Computed values

DFT (PBEsol) gives the (100) surface of Ga2BAs2Sb (Imm2) (3.9 Å film) a valence band maximum below the vacuum level of 5.17 eV.

HSE06+D3 predicts that a sheet of In2TeSe (P63mc) (2 layers) (remark: doubtful) has a valence band maximum below the vacuum level of 6.06 eV.

BEEF-vdW gives the (11$\bar{2}$0) face of trigonal AlGa$_3$PSb$_3$ (P3m1) (10.5-Å-thick slab) a valence band maximum below the vacuum level of 4.98 eV.

DFT (r2SCAN) gives the (010) face of monoclinic HfPdSi (P2$_1$/m) (3.9-Å-thick slab) a valence band maximum below the vacuum level of 4.56 eV.

DFT (r2SCAN) predicts that the (110) face of monoclinic BrI$_2$La (P2$_1$/m) (11.6-Å-thick slab) has a valence band maximum below the vacuum level of 6.67 eV.

DFT (r2SCAN) predicts that the (010) face of monoclinic BeS$_2$Zn (Cm) (5.4-Å-thick slab) has a valence band maximum below the vacuum level of 6.54 eV.

DFT (PBEsol) predicts that the (010) face of orthorhombic I$_5$LiNa$_4$ (Immm) (12.7-Å-thick slab) has a valence band maximum below the vacuum level of 5.94 eV.

r²SCAN+D4 predicts that the (100) face of tetragonal Cd$_2$SeTe (P4/nmm) (4.2-Å-thick slab) has a valence band maximum below the vacuum level of 4.96 eV.

HSEsol predicts that the (010) face of monoclinic K$_2$PbSeTe (P2$_1$/m) (13.5-Å-thick slab) has a valence band maximum below the vacuum level of 4.33 eV.

HSEsol gives the (010) face of monoclinic Al$_4$AsPSb$_2$ (Cm) (10.4-Å-thick slab) a valence band maximum below the vacuum level of 5.60 eV.

HSE06@PBE predicts that the (001) face of tetragonal BaO$_4$W (6.3-Å-thick slab) has a valence band maximum below the vacuum level of 7.94 eV.

hybrid DFT (HSE06) gives the (11$\bar{2}$0) face of trigonal Al$_2$As$_2$InN (P3m1) (3.9-Å-thick slab) a valence band maximum below the vacuum level of 5.73 eV.

hybrid DFT (HSE06) gives the (11$\bar{2}$0) face of rhombohedral CdCs$_2$K$_2$P$_2$ (R$\bar{3}$m) (14.4-Å-thick slab) a valence band maximum below the vacuum level of 2.90 eV.

TASK gives a (110) film of Cs2Ga2As2O (about 8 Å thick (on the ordered crystal's own axes), with K for the outermost Cs) a valence band maximum below the vacuum level of 3.38 eV.

DFT (PBEsol) predicts that the (100) surface of Pb4AsI5 (C2/m) (9.6 Å film) has a valence band maximum below the vacuum level of 4.82 eV.

DFT (PBEsol) gives the (010) face of monoclinic AlAs$_2$In$_2$Sb (Cm) (8.6-Å-thick slab) a valence band maximum below the vacuum level of 4.90 eV.

hybrid DFT (HSE06) gives a (010) film of Mg5CdS6 (about 11 Å thick ({110} on the underlying cubic axes)) a valence band maximum below the vacuum level of 5.52 eV.

vdW-DF3-opt2 predicts that a 2D form of monoclinic F$_8$Ge$_2$Sn (C2/m) (2 layers thick) has a valence band maximum below the vacuum level of 7.31 eV.

DFT (r2SCAN) gives a sheet of Hf2TiS2Se4 a valence band maximum below the vacuum level of 5.90 eV.

DFT (r2SCAN) gives the (100) face of orthorhombic BaF$_4$H$_2$O$_2$Te (Pmn2$_1$) (8.2-Å-thick slab) a valence band maximum below the vacuum level of 7.20 eV.

hybrid DFT (HSE06) predicts that the (100) face of orthorhombic CdO$_3$Sr$_2$ (Immm) (10.6-Å-thick slab) has a valence band maximum below the vacuum level of 4.35 eV.

N12-SX predicts that the (010) face of orthorhombic Al$_3$AsBP$_3$ (Pmm2) (9.3-Å-thick slab) has a valence band maximum below the vacuum level of 5.28 eV.

hybrid DFT (HSE06) predicts that the (11$\bar{2}$0) face of rhombohedral AlO$_6$ScY$_2$ (R$\bar{3}$) (10.9-Å-thick slab) has a valence band maximum below the vacuum level of 6.94 eV.

DFT (PBEsol) predicts that the (100) face of tetragonal FrLiPo$_2$Zn (I$\bar{4}$m2) (6.8-Å-thick slab) has a valence band maximum below the vacuum level of 3.86 eV.